Simulation summary

compound & space group & functional & remark & formation energy referenced to the Cmmm phases of TiPt$_3$Ag$_2$ and TiPt$_3$Cu$_2$ [meV atom⁻¹] \\
\hline
TiPt$_3$CuAg & No. 6 & MS-PBEl & doubtful: it includes the strain energy of another functional's geometry & 17.52 \\